Formula  Symmetry  System  Theory  Remark  Result
ordered Sn0.25Si0.25Ge0.5  Pm  As_Ge center (site 2 of 6), 8.33% As  PBE  -  average DOS within approximately ±0.4 eV of the Fermi level 0.145 states/eV per atom
FeSiAs  F-43m  neutral Si vacancy, 24-atom cell  PBEsol  -  average DOS within approximately ±0.4 eV of the Fermi level 0.807 states/eV per atom
TiReGe  P31m  neutral Ge_Ti center, 27-atom cell  rSCAN  -  average DOS within approximately ±0.4 eV of the Fermi level 0.313 states/eV per atom
ScNbAlGaSb2  Cm  -  PBEsol  -  average DOS within approximately ±0.4 eV of the Fermi level 0.427 states/eV per atom; alloy formation enthalpy from the Amm2 parent compounds ScNbGa2Sb2 and ScNbAl2Sb2 2.516 meV per atom
ordered NbSe1.75Te0.25  P3m1  -  PBE  doubtful  average DOS within approximately ±0.4 eV of the Fermi level 0.731 states/eV per atom
NbWSe3Te  P3m1  Sb substituting for Se (site 2 of 3), 1 in 12  LDA  doubtful: the average over energy may be far from the value at the Fermi level itself, and can even change the other way  average DOS within approximately ±0.4 eV of the Fermi level 0.468 states/eV per atom
vanadium aluminium carbide MAX phase  P6_3/mmc  neutral v_V center, 32-atom cell  r2SCAN  -  average DOS within approximately ±0.4 eV of the Fermi level 0.532 states/eV per atom
Si3C  R-3m  S_C center, 1 in 8  GFN1-xTB (tight binding)  -  average DOS within approximately ±0.4 eV of the Fermi level 0.108 states/eV per atom